{"compound": "Si(100)-2×1 saturated with coadsorbed NH2 and H (one pair per dimer, all NH2 on one side of the row)", "system": "reaction N-H* + AlCl3 → N-AlCl2* + HCl (first ligand exchange), 1.18 nm² surface cell", "method": "HSE06-D3(BJ)//r²SCAN+rVV10 with a CCSD(T) cluster correction", "remark": "r2SCAN+rVV10 missed its lab check on barriers; the saddle may be that of another motion", "E_act from the largest minimum-to-saddle rise [eV]": 0.93, "transition state energy E_TS referenced to the non-interacting reactants [eV]": -1.21, "activation energy of the back reaction from an intermediate [eV]": 0.32, "overall barrier for reaction and desorption, taken as the largest uphill energy difference from any earlier to any later state [eV]": 1.24}
{"compound": "non-crystalline SiO2 with 4.1 surface OH per nm²", "system": "reaction O-H* + O-Mn(EtCp)* → (O)2Mn* + EtCpH (later ligand exchange; following O-H* + Mn(EtCp)2 → O-Mn(EtCp)* + EtCpH; the grafted Mn is bonded to one O and one OH of the surface), surface cell area 1.45 nm²", "method": "RPBE//r²SCAN+rVV10", "remark": "r2SCAN+rVV10 missed its lab check on barriers; one patch of a glass that a learned potential made; the reference surface isn't in its lowest form", "activation energy from the start of the reaction path [eV]": 0.57, "energy barrier of the reverse surface reaction, from adsorbed products [eV]": 0.41, "energetic span of the reaction path, desorption included (largest rise from any state to a later one) [eV]": 0.57}
{"compound": "β-Si3N4(0001) with 6.0 NH2 and 6.0 NH per nm²", "system": "etch step (*N)2(*NH)Si(CF3) + HF(g) → (*N)2SiF(CF3) + *NH2 (HF breaking the Si-N back bond (to *NH)), 1.50 nm² cell", "method": "rev-vdW-DF2//r²SCAN+rVV10", "remark": "r2SCAN+rVV10 missed its lab check on barriers; a higher saddle may lie on the way; the path runs on past a lower adduct", "activation energy from the adsorbed state [eV]": 2.02}
{"compound": "Ge(111), with one H on each top Ge atom", "system": "etch step (*Ge)SiI3 → *GeI + SiI2(g) (SiI2 leaving), 1.25 nm² cell", "method": "r²SCAN+rVV10", "remark": "this method missed its lab check on barriers", "activation energy [eV]": 1.46, "backward activation energy E_a,b (adsorbed products as reference) [eV]": 0.38, "overall reaction barrier, taken as the greatest climb from any state to a later one on the energy profile including desorption [eV]": 1.75}
{"compound": "monoclinic HfO2(-111) with hydroxyl coverages of 2.3 OH/nm² (terminal) and 2.3 OH/nm² (bridging)", "system": "reaction O-H* + O-Sn(NMe2)3* → (O)2Sn(NMe2)2* + HNMe2 (later ligand exchange; following O-H* + Sn(NMe2)4 → O-Sn(NMe2)3* + HNMe2; the grafted Sn is bonded to two O of the surface), surface cell area 1.31 nm²", "method": "r²SCAN+rVV10", "remark": "this method missed its lab check on barriers", "activation energy [eV]": 1.15, "energy barrier of the reverse surface reaction, from adsorbed products [eV]": 0.42}
{"compound": "(2×1)-reconstructed Si0.5Ge0.5(100) surface with each dimer atom terminated by one hydrogen atom", "system": "etch step (*Si)Ge(OH)3 + H2O(g) → *SiH + Ge(OH)4(g) (H2O breaking the last Ge-Si back bond; once the site has reacted with 2 H2O), at the germanium atom originally bound to oxygen at 1.78, 1.79 and 1.80 Å and to silicon at 2.39 Å, with the 2.39 Å bond being cleaved, 1.22 nm² slab model", "method": "HSE06-D3(BJ)//r²SCAN+rVV10", "remark": "r2SCAN+rVV10 missed its lab check on barriers; a lower path may exist; one random arrangement of the alloy", "activation energy from the adsorbed state [eV]": 1.99, "transition state energy E_TS referenced to the free reactants [eV]": 1.55}
{"compound": "rutile-structured SnO2 (110) surface without adsorbates", "system": "etch step *OH + *OH → *O + H2O(g) (H2O forming from OH and a neighbouring OH; once the site has reacted with 2 HBr), 1.29 nm² supercell", "method": "RPBE//r²SCAN+rVV10", "remark": "not checked against measurements; sensitive to the slab's thickness; the initial surface may have a lower form", "activation energy [eV]": 2.07, "backward activation energy E_a,b (adsorbed products as reference) [eV]": 0.70}
{"compound": "fluorinated (-111) facet of m-ZrO2 carrying 18.0 F per square nanometre", "system": "ligand transfer F* + SiCl(CH3)3 → Cl* + SiF(CH3)3, which hands Cl to a top Zr atom (originally bonded to 5 F and 3 O), surface unit cell of 1.33 nm²", "method": "HSE06-D3(BJ)//r²SCAN+rVV10", "remark": "r2SCAN+rVV10 missed its lab check on barriers; a lower path may exist; the starting site has a lower form; the surface is metastable, as it has a lower form", "activation energy from the adsorbed state [eV]": 1.14, "apparent activation barrier relative to the separated reactants [eV]": 0.43, "transition-state energy relative to the adsorbed products [eV]": 1.09}
{"compound": "hydroxylated Al2O3(0001) of the α phase, with 5.1 terminal and 5.1 bridging OH groups per nm²", "system": "reaction O-H* + InMe3 → O-InMe2* + CH4 (first ligand exchange), 1.37 nm² surface cell", "method": "HSE06-D3(BJ)//r²SCAN+rVV10", "remark": "r2SCAN+rVV10 missed its lab check on barriers", "activation energy from the adsorbed state [eV]": 0.60, "transition state energy E_TS referenced to the non-interacting reactants [eV]": -0.33, "reverse energy barrier from the product state before desorption [eV]": 1.69}